Compound, Symmetry, Case, Functional, Result
BaCsCl3, "Imma, No. 74", -, HSE06, computed band gap 6.43 eV
Be3OsSc3Si2, "P-62m, No. 189", -, r²SCAN, volume 14.9 Å³/atom
MnSrCl5, "Pmmm, No. 47", -, r²SCAN+U, net moment 0.00 μB/atom
Sn3Pb, "P-6m2, No. 187", -, PBEsol, density 7.72 g/cm³; states at Fermi level 0.51 per eV per atom
HgCuSrBaO4, "P4mm, No. 99", transition: Néel, "PBE+U linear response, Monte Carlo", Néel temperature by linear response 192 K
LuAuGe, F-43m, no spin, r²SCAN, bulk modulus 101 GPa
Ba2CaB2O6, "C2/m, No. 12", -, r²SCAN, net moment 0.00 μB/atom
ScAu2In, Fm-3m, -, PBE, density 11.71 g/cm³; energy above competing phases 8 meV/atom; cohesive energy 3.76 eV/atom; states at Fermi level 0.471 per eV per atom
Pt2EuSi2, "P4/nmm, No. 129", -, r²SCAN, largest atomic moment 6.70 μB; magnetisation 0.00 T; size of the spin polarisation at Fermi level 0.0 %; lead of parallel spins over the best other order -9 meV per magnetic atom
Al7Pd2Re11, "P4/mmm, No. 123", -, PBE, volume 14.5 Å³/atom
AlBaCsF6, "R-3m, No. 166", -, r²SCAN, volume 16.2 Å³/atom
Si2O3(OH)2·3H2O, "P1, No. 1", -, r²SCAN+rVV10, volume 10.9 Å³/atom
V2LaCaO6, "R32, No. 155", "double counting: following, kelvin: 600", PBEsol+DMFT at 600 K, "magnetic ions' share of the states at the poorer edge of the gap by DMFT, taken as 0 if there is no gap or a wide band sets it 0.0 %"
Mo2MgS4, "P-1, No. 2", -, r²SCAN, volume 17.4 Å³/atom
MnMg2N3, "Cmc21, No. 36", -, r²SCAN, density 3.45 g/cm³; energy above competing phases 107 meV/atom; cohesive energy 4.22 eV/atom
TaNSe, R-3m, -, r²SCAN+rVV10, exfoliation energy 20.3 meV/Å²
As2PoTe2, "P21/c, No. 14", -, HSE06, computed band gap 0.99 eV
Na2TcI6, P-31m, -, r²SCAN+rVV10, largest atomic moment 2.36 μB; magnetisation 0.00 T; lead of parallel spins over the best other order -13.1 meV per magnetic atom
RuCdBr6, "C2, No. 5", "double counting: following, kelvin: 600", PBEsol+DMFT at 600 K, magnetic ions' share of the states at the poorer edge of that gap 0.0 %
Mg3BaTe4, "Ama2, No. 40", -, r²SCAN+rVV10, density 4.23 g/cm³; energy above competing phases 65 meV/atom; cohesive energy 3.45 eV/atom
VMnLa2O6, "P21/c, No. 14", -, HSE06, computed band gap 2.11 eV
AlSr3N3, "P63/m, No. 176", -, HSE06, computed band gap 1.41 eV
BeCo3ScB, "P6/mmm, No. 191", -, r²SCAN, bulk modulus 162 GPa
InYLi2O4, "I-4m2, No. 119", -, DD-r²SCANH with spin-orbit coupling, excess of the least direct gap over the band gap by DD-r2SCANH 0.62 eV
BeSrSi, "P-6m2, No. 187", -, r²SCAN, volume 21.6 Å³/atom
Nb3Ba2RbO10, "Amm2, No. 38", -, r²SCAN, density 5.43 g/cm³; energy above competing phases 39 meV/atom; cohesive energy 6.29 eV/atom
Ru2NaAs2, "I4/mmm, No. 139", non-spin-polarized, r²SCAN, bulk modulus 80 GPa
GdBi2I4Br, P21/m, -, r²SCAN+rVV10, density 6.25 g/cm³; energy above competing phases 31 meV/atom; cohesive energy 3.11 eV/atom
TiCrO4, "Cmmm, No. 65", -, PBE, energy of formation -2.42 eV/atom
MnBe4N4F, "I-4, No. 82", -, HSE06, computed band gap 2.43 eV
NaCsS, "P4/nmm, No. 129", -, r²SCAN, density 3.44 g/cm³; energy above competing phases -41 meV/atom; cohesive energy 2.86 eV/atom
LiNaF2, "Fd-3m, No. 227", -, HSE06, computed band gap 9.62 eV